Calculated properties

dimerized Si(100)-(2×1), θ(H) = 1 ML, one H on every dimer atom, reaction Si-H* + Si(nPr)Cl3 → Si-Si(nPr)Cl2* + HCl (ligand exchange on a hydrogen-ended surface), 1.18 nm² slab cell
functional: HSE06-D3(BJ)//r2SCAN+rVV10
remark: not checked against measurements
adsorption energy before reaction, E(adsorbed) − E(separated): -0.53 eV
ΔE_rxn from the separated reactants to the separated products: 0.21 eV
reaction energy ΔE, separated reactants → adsorbed products (before desorption): -0.04 eV
desorption energy of the gas-phase product: 0.25 eV

(2×1) Ge(100) with one bromine atom chemisorbed on each atom of the surface dimers, etch step (*Ge)2(*GeBr)GeBr + HBr(g) → (*Ge)(*GeBr)GeBr2 + *GeH (HBr breaking the Ge-Ge back bond), periodic slab with a lateral area of 1.28 nm²
functional: RPBE//r2SCAN+rVV10
remark: not checked against measurements
E_ads = E(surface + reactant) − E(surface) − E(reactant): 0.07 eV
product energy minus the sum of the isolated reactant energies: 1.34 eV

bare amorphous HfO2, etch step *HfCl + *O + HCl(g) → *HfCl-Cl + *O-H (HCl splitting its H-Cl bond; once the site has reacted with 1 HCl), 1.19 nm² cell
functional: ωB97M-V//r2SCAN+rVV10
remark: not checked against measurements; one patch of a glass that a learned potential made
E_ads of the reactant prior to reaction (more negative = stronger binding): -0.59 eV

a-SiO₂ with 4.1 OH/nm², reaction O-SiH3* + H2O → O-SiH2(OH)* + H2 (co-reactant's ligand exchange; following O-H* + SiH3(NiPr2) → O-SiH3* + HNiPr2; the grafted Si is bonded to one O of the surface), 1.45 nm² slab cell
functional: HSE06-D3(BJ)//r2SCAN+rVV10
remark: not checked against measurements; one patch of a glass that a learned potential made
adsorption energy before reaction, E(adsorbed) − E(separated): -0.63 eV
ΔE_rxn from the separated reactants to the separated products: -1.16 eV
reaction energy ΔE, separated reactants → adsorbed products (before desorption): -1.21 eV
desorption energy of the gas-phase product: 0.05 eV